{"formula": "GaAs", "case": "complex formed by a hydrogen interstitial and boron substituting for gallium, charge state 0, total spin 1/2, approximate point group C3v", "xc": "DD-PBE0 on HSE06 geometries", "total arsenic spin population [electrons]": 0.66, "total boron spin population [electrons]": 0.11, "total gallium spin population [electrons]": 0.11, "total hydrogen spin population [electrons]": 0.12}
{"formula": "4H-SiC", "sg": "P63mc", "case": "complex formed by vanadium substituting for silicon and arsenic substituting for silicon, 4H phase, S = 1/2 center at the Si h site and Si k site, net charge +1 e, local symmetry close to Cs", "xc": "HSE06 hybrid DFT", "total arsenic spin population [electrons]": 0.01, "total carbon spin population [electrons]": -0.07, "total silicon spin population [electrons]": 0.05, "total vanadium spin population [electrons]": 1.01}